| Compound | Case | Theory | Remark | Infrared intensity per cell for polarization perpendicular to the surface [km/mol] |
|---|---|---|---|---|
| α-cristobalite SiO2(101) with 4.9 single silanols per nm² | band of the bend of OH bonded to Si (mixed with the Si-O stretch of OH bonded to Si; the lower in wavenumber of 2 such; one mode per cell) at the reacting site before the step O-HfCl3* + NH3 → O-HfCl2(NH2)* + HCl (earlier: HfCl4 binds at O-H and loses Cl as HCl), 1.6 nm² cell | rev-vdW-DF2 | not checked against measurements | 88 |